Computed values

When a sulfur substitutional on selenium in silver hexaselenohypodiphosphate (Ag2PSe3) (P2_12_12_1) (4a (0.24, 0.2, 0.79), allowed μ_i giving the lowest defect ΔH_f) is calculated with r2SCAN with HSE06 band edges (remark: further charges may be stable), the ΔH_f (E_F = E_VBM + E_g/2) is 0.05 eV.
We ran r2SCAN with HSE06 band edges on a carbon substitutional on oxygen in Au2BaO4 (I4_1/a) (Δμ from equilibrium with the host's decomposition products) (remark: further charges may be stable) and found that its ΔH_f (E_F = E_VBM + E_g/2) is 7.22 eV.
When a titanium substitutional on vanadium in divanadium pentoxide (V2O5) (Cmcm) (Δμ from equilibrium with the host's decomposition products) is calculated with r2SCAN+rVV10 with HSE06 band edges, the ΔH_f (E_F = E_VBM + E_g/2) is 1.62 eV.
We ran r2SCAN+rVV10 with HSE06 band edges on hydrogen at an interstitial site in chalcopyrite zinc tin antimonide (growth conditions giving the lowest defect formation energy) and found that its ΔH_f (E_F = E_VBM + E_g/2) is 1.78 eV.
We ran r2SCAN with HSE06 band edges on a terbium substitutional on lithium in MgLi2Si (P-43m) (4e position (0.23, 0.23, 0.23), grown under conditions most conducive to this defect) (remark: further charges may be stable) and found that its ΔH_f (E_F = E_VBM + E_g/2) is 1.73 eV.
When a magnesium substitutional on copper in ZnCu2SiTe3S (Cm) (growth conditions giving the lowest defect formation energy) is calculated with r2SCAN with HSE06 band edges, the ΔH_f (E_F = E_VBM + E_g/2) is 1.32 eV.
When F on O's site in NdMoO4Br (P-1) (site 2i at 0.19 0.43 0.7, in the growth that favours it most) is calculated with r2SCAN with HSE06 band edges, the ΔH_f (E_F = E_VBM + E_g/2) is 1.01 eV.
We ran r2SCAN with HSE06 band edges on the oxygen self-interstitial in PrLiO2 (P2_1/c) (growth conditions giving the lowest defect formation energy) (remark: further charges may be stable) and found that its ΔH_f (E_F = E_VBM + E_g/2) is 1.46 eV.
When a cobalt substitutional on germanium in zinc blende Ge0.5Si0.5 (growth conditions giving the lowest defect formation energy) is calculated with r2SCAN with HSE06 band edges, the ΔH_f (E_F = E_VBM + E_g/2) is 2.73 eV.
When Bi vacancy in γ-BiB3O6 (P21/c) (in the growth that favours it most) is calculated with r2SCAN with HSE06 band edges, the ΔH_f (E_F = E_VBM + E_g/2) is 1.78 eV.
When Se on O's site in ZnInGaO4 (R3m) (site 3a at 0 0 0.36, in the growth that favours it most) is calculated with r2SCAN with HSE06 band edges (remark: further charges may be stable), the ΔH_f (E_F = E_VBM + E_g/2) is 2.10 eV.
When an arsenic substitutional on selenium in In6Se7 (P2_1/m) (2e position (0.24, 0.25, 0.23), grown under conditions most conducive to this defect) is calculated with r2SCAN+rVV10 with HSE06 band edges, the ΔH_f (E_F = E_VBM + E_g/2) is 0.44 eV.
We ran r2SCAN with HSE06 band edges on a lithium substitutional on zinc in β-dizinc pyrophosphate (growth conditions giving the lowest defect formation energy) (remark: further charges may be stable) and found that its ΔH_f (E_F = E_VBM + E_g/2) is -0.27 eV.
When tellurium on the zinc site in ordered Hg0.25Zn0.75Te (Pmn2_1) (2a (0, 0.83, 0.5), allowed μ_i giving the lowest defect ΔH_f) is calculated with r2SCAN+rVV10 with HSE06 band edges, the ΔH_f (E_F = E_VBM + E_g/2) is 1.65 eV.
When lithium at an interstitial site in 1T-platinum disulphide (P-3m1) (growth conditions giving the lowest defect formation energy) is calculated with r2SCAN+rVV10 with HSE06 band edges, the ΔH_f (E_F = E_VBM + E_g/2) is 0.55 eV.
When Eu on Ag's site in chalcopyrite AgGaS2 (I-42d) (in the growth that favours it most) is calculated with r2SCAN with HSE06 band edges (remark: further charges may be stable), the ΔH_f (E_F = E_VBM + E_g/2) is 1.19 eV.
We ran r2SCAN with HSE06 band edges on a zirconium substitutional on scandium in ScBi3O6 (R-3) (3b site (0, 0, 0.5), under growth conditions most favorable to the defect) (remark: further charges may be stable) and found that its ΔH_f (E_F = E_VBM + E_g/2) is -0.22 eV.
When a tellurium substitutional on antimony in AuNa2Sb (Cmcm) (growth conditions giving the lowest defect formation energy) is calculated with r2SCAN+rVV10 with HSE06 band edges (remark: further charges may be stable), the ΔH_f (E_F = E_VBM + E_g/2) is 0.46 eV.
When a neodymium substitutional on germanium in α-germanium(II) selenide (Pnma) (growth conditions giving the lowest defect formation energy) is calculated with r2SCAN+rVV10 with HSE06 band edges, the ΔH_f (E_F = E_VBM + E_g/2) is 1.03 eV.
We ran r2SCAN with HSE06 band edges on hydrogen at an interstitial site in wurtzite-derived zinc silicon nitride (growth conditions giving the lowest defect formation energy) and found that its ΔH_f (E_F = E_VBM + E_g/2) is 1.85 eV.
When a copper vacancy in Cu3SbS4 (Pmn2_1) (4b site (0.25, 0.33, 0.5), under growth conditions most favorable to the defect) is calculated with r2SCAN with HSE06 band edges (remark: further charges may be stable), the ΔH_f (E_F = E_VBM + E_g/2) is 0.31 eV.
We ran r2SCAN with HSE06 band edges on a magnesium substitutional on lanthanum in scheelite-type lanthanum orthoarsenate (growth conditions giving the lowest defect formation energy) and found that its ΔH_f (E_F = E_VBM + E_g/2) is 1.11 eV.
When a scandium vacancy in half-Heusler PdScSb (growth conditions giving the lowest defect formation energy) is calculated with r2SCAN with HSE06 band edges (remark: further charges may be stable), the ΔH_f (E_F = E_VBM + E_g/2) is 0.48 eV.
When an aluminum substitutional on magnesium in CdMg2SeS2 (Cmc2_1) (growth conditions giving the lowest defect formation energy) is calculated with r2SCAN+rVV10 with HSE06 band edges, the ΔH_f (E_F = E_VBM + E_g/2) is -0.60 eV.
We ran r2SCAN with HSE06 band edges on a rhodium vacancy in RhNbGe (F-43m) (growth conditions giving the lowest defect formation energy) and found that its ΔH_f (E_F = E_VBM + E_g/2) is 1.87 eV.
When an arsenic substitutional on germanium in barium tetragermanate (BaGe4O9) (P321) (defect at 2d (1/3, 2/3, 0.1), optimal synthesis conditions for its formation) is calculated with r2SCAN with HSE06 band edges, the ΔH_f (E_F = E_VBM + E_g/2) is -0.27 eV.
When a fluorine substitutional on selenium in thorium oxide selenide (ThOSe) (P4/nmm) (growth conditions giving the lowest defect formation energy) is calculated with r2SCAN with HSE06 band edges, the ΔH_f (E_F = E_VBM + E_g/2) is -0.60 eV.
When an arsenic substitutional on antimony in Al2Sr5Sb6 (Pnma) (Wyckoff 8d, x = 0.17, y = 0.56, z = 0.17, optimal growth conditions for forming this defect) is calculated with r2SCAN+rVV10 with HSE06 band edges (remark: Its formation energy is below zero at every Fermi level, so either the crystal takes up this defect in bulk, or a competing phase that would limit it isn't listed), the ΔH_f (E_F = E_VBM + E_g/2) is -0.13 eV.
We ran r2SCAN+rVV10 with HSE06 band edges on a phosphorus vacancy in ordered InAs0.875P0.125 (F-43m) (growth conditions giving the lowest defect formation energy) (remark: further charges may be stable) and found that its ΔH_f (E_F = E_VBM + E_g/2) is 1.74 eV.
When a lanthanum vacancy in orthorhombic perovskite lanthanum gallium oxide (growth conditions giving the lowest defect formation energy) is calculated with r2SCAN with HSE06 band edges, the ΔH_f (E_F = E_VBM + E_g/2) is 0.77 eV.
We ran r2SCAN with HSE06 band edges on a nickel substitutional on scandium in ScAgSe2 (P-3m1) (growth conditions giving the lowest defect formation energy) and found that its ΔH_f (E_F = E_VBM + E_g/2) is 0.46 eV.
We ran r2SCAN with HSE06 band edges on a nickel substitutional on antimony in α-sodium metathioantimonite (growth conditions giving the lowest defect formation energy) and found that its ΔH_f (E_F = E_VBM + E_g/2) is 0.26 eV.